[r2SCAN+rVV10] bare W(110), band of the bend of CH bonded to two C and Ru (the 6th highest in wavenumber of 6 such; 3 modes per cell) at the reacting site after the step RuCp2 → Ru(C5H5)* + C5H5*, 1.1 nm² cell (remark: such values missed their lab check in r2SCAN+rVV10; the product may have lower forms): lowest harmonic frequency in the band = 782 cm-1, harmonic vibrational frequency of the band's highest mode = 804 cm-1
[r2SCAN+rVV10] antipolar orthorhombic (Pbca) Hf0.5Zr0.5O2 with Y on 9.38% of the cation sites and V on 9.38% of the cation sites, stress-free, one quasi-random Hf13Zr13Y3V3O64 cell: CN_eff(Y) = 6.8, mean bond length around Y = 2.262 Å, CN_eff(Hf) = 6.8, mean bond length around Hf = 2.131 Å, CN_eff(Zr) = 6.7, mean bond length around Zr = 2.143 Å
[G0W0@ωB97X-D3(BJ)//ωB97X-D3(BJ)] gaseous NiS, name: nickel monosulfide (remark: not checked against measurements): ionization energy of occupied level 1, counted from the highest, degenerate levels grouped = 8.9 eV, ionization energy of occupied level 2, counted from the highest, degenerate levels grouped = 9.0 eV, ionization energy of occupied level 3, counted from the highest, degenerate levels grouped = 9.1 eV, ionization energy of occupied level 4, counted from the highest, degenerate levels grouped = 9.2 eV, ionization energy of occupied level 5, counted from the highest, degenerate levels grouped = 9.3 eV, ionization energy of occupied level 6, counted from the highest, degenerate levels grouped = 9.4 eV
[r2SCAN ΔSCF on r2SCAN+rVV10 geometries] hydroxylated m-HfO2(-111) surface with terminal OH, bridging OH and H2O coverages of 2.3, 2.3 and 2.3 nm⁻², Cl atom (bonded to Mo; accepting 2 H bonds from O) of intact adsorbed MoO2Cl2, adsorbed at a surface density of 0.76 × 10¹⁴ per cm² (remark: not checked against measurements; a bond of the surface opens): Cl 2p3/2 core-electron binding energy shift (ΔCEBE) relative to Cl bound to Mo in an isolated MoO2Cl2 molecule = -3.50 eV, ΔBE_initial(Cl 2p3/2) vs. Cl bonded to Mo in MoO2Cl2(g) = -2.21 eV, Cl 2p3/2 core-level shift minus its initial-state part, relative to Cl bonded to Mo in gas-phase MoO2Cl2 = -1.29 eV
[r2SCAN molecular dynamics] amorphous Al2O3 (bare surface), one impact of a neutral 50 eV Ar atom, 0 K slab, normal-incidence trajectory whose line lies 0.79 Å from O 0.6 Å under the top and 0.88 Å from Al 1.2 Å under the top (remark: not checked against measurements; one trajectory, not a mean; a learned potential made the glass): reflected Ar kinetic energy = 2.16 eV, fraction of incident energy retained by the reflected Ar = 4.3 %, off-normal exit angle of the reflected Ar projectile = 38 °, scattering angle of reflected Ar relative to the incident direction = 142 °
[optB88-vdW//rev-vdW-DF2] Al(CH2CHCH2)(N(CH3)2)2 adsorbed on Al-terminated Ni2Al3(10-11) (remark: the same calculation in rev-vdW-DF2 missed its lab check): adsorption energy E_ads (negative = bound) = -3.47 eV, ΔE_f [Al(s), CH4(g), NH3(g), H2(g) reference] = 2.87 eV
[DD-PBE0 on r2SCAN geometries] an extra Co atom in amorphous SiO2 with one OH group to six Si, charge +3, Fermi level at mid-gap, mean over cells' lowest sites (remark: not checked against measurements; the glass is a bond-switching model; charge or spin leaves the guest in some cells; an electronic state is unsure; this method may prefer other sites): E_sol (ref. free Co atom) = 2.62 eV
[DFT-r2SCAN] amorphous indium gallium zinc oxide with an atomic ratio of In:Ga:Zn = 3:1:1, O atom (neighbours Ga at 1.83 Å (which has 4 O), In at 2.09 Å (6 O), In at 2.27 Å (6 O); 2.55 Å from the defect) at an O vacancy with one H 2.1 Å away (charge -1; as H on metal; the missing O was bonded to 1 In and 3 Zn; the metals nearest to the vacant site are Zn at 1.6 Å, Zn at 1.9 Å, In at 2.0 Å, Zn at 2.7 Å and Zn at 3.3 Å) (remark: such values missed their lab check; a learned potential made the glass; it may ionize in a larger cell; metals trap two of the electrons, and in HSE06 such forms are almost never as stable as charge +1): C_Q(¹⁷O) = 3.55 MHz, electric field gradient asymmetry parameter = 0.82
[DFT-r2SCAN] CoSi2 (cobalt disilicide) in #225, Fe dopant on a Co site (remark: not checked against measurements): Fe impurity formation energy, referenced to bulk Fe and bulk Co = 1.04 eV
[DFT-PBEsol] Ce-doped o-ZrO2 (Pca2₁) at 12.5% of the cation sites, with the dopants layered in successive adjacent cation planes perpendicular to a, cell and ions relaxed to zero stress, Zr28Ce4O64 cell, single-domain state, 1 along the long axis, 3 along P measured from the fluorite phase (remark: not checked against measurements): stiffness matrix element C44 = 78 GPa, stiffness matrix element C55 = 76 GPa, stiffness matrix element C66 = 108 GPa
[RPBE//r2SCAN+rVV10] β-Si3N4(0001) with 6.0 Si-H and 6.0 NH per nm², etch step (*N)2(*NH)SiH + HF(g) + HF(g) → (*N)(*NH)SiHF + *NH + HF(g) (HF breaking the Si-N back bond (to *N), with a second HF as the proton's relay), 1.50 nm² cell (remark: r2SCAN+rVV10 missed its lab check on barriers; a better way to the gas may need less): overall E_a (max. rise from any state to a later one, incl. desorption) = 1.10 eV
[vdW-DF2] HNMe2 + clean TiC(100) adsorption system, molecular adsorption, coverage 0.82 nm⁻² (remark: the same calculation in r2SCAN+rVV10 missed its lab check): adsorption energy (negative if bound) = -0.91 eV
[PBEsol ΔSCF on r2SCAN geometries] orthorhombic Hf0.5Zr0.5O2 between W(001) electrodes with 6.0 more O per nm², W atom (bonded to 12 W at 2.61 to 3.30 Å; 3.4 Å from the defect's centre; 1.5 Å into the electrode from the electrode's outer plane that the polarization points towards) at Al on W's site (0.6 Å outside the electrode's outer plane that the polarization points towards) in a stack (remark: atoms' shifts narrowly missed their lab check; one small model of the interface; the stack has a lower, rebuilt form): W 4f7/2 BE (vs. E_F, calibrated to one measured line) = 30.97 eV, E_B(W 4f) − mean E_B(W 4f, defect-free electrode interior) = -0.08 eV, W 4f initial-state shift with respect to the average binding energy in the electrode interior of the defect-free stack = -0.05 eV, screening term of ΔBE(W 4f) vs. avg. BE inside the electrode without the defect = -0.03 eV
[rev-vdW-DF2//r2SCAN+rVV10] Si(100)-(2×1):F with one F on each dimer atom, etch step (*Si)SiF3 + Cl(g) → *Si• + SiClF3(g) (Cl• breaking the last Si-Si back bond; once the site has reacted with 2 F2), cell area 1.18 nm² (remark: not checked against measurements; without the halogen atom's spin-orbit coupling): adsorption energy before reaction (negative if bound) = -0.22 eV, energy of the separated products relative to the separated reactants = -2.42 eV
[r2SCAN with semicore states] a-InGaO (In:Ga = 1:5), O atom (bonded to 1 In and 2 Ga at 1.91 to 2.14 Å), melt-quench model no. 8, without defects (remark: such values missed their lab check; a learned potential made the glass): C_Q(¹⁷O) = 5.97 MHz
[HSE06-D3(BJ)//r2SCAN+rVV10 with a ωB97M-V cluster correction] dimerized Si0.5Ge0.5(100)-(2×1) with all dimer atoms singly capped by chlorine, etch step (*Ge)GeCl3 + H(g) → *Ge• + GeHCl3(g) (H• breaking the last Ge-Ge back bond; once the site has reacted with 2 Cl2), at a site with one Ge that starts bonded to Cl at 2.17, Cl at 2.17, Cl at 2.19 and Ge at 2.57 Å, whose 2.57 Å bond breaks, 1.22 nm² cell (remark: not checked against measurements; includes the strain of a crowded layer; one random arrangement of the alloy): reactant adsorption energy (negative if bound) = 0.03 eV